reaction Ru(EtCp)(dmpd)* + O* → Ru(cyclo[C(CHCH3)CHCHCHCH])(dmpd)* + OH* on Ru(0001), dmpd: 2,4-dimethylpentadienyl by optB88-vdW//rev-vdW-DF2 (remark: the same calculation in rev-vdW-DF2 missed its lab check; an adsorbed state has a lower form, perhaps behind a barrier; no saddle, and the path may rise further) => activation energy along the proposed path, from separately adsorbed reactants 1.43 eV
gaseous HfHCl2⁻, singlet, anion of: dichlorohydridohafnium by B2GP-PLYP-D3(BJ)//ωB97X-D3(BJ) => S–T gap E_triplet − E_singlet (without ZPVE) 0.31 eV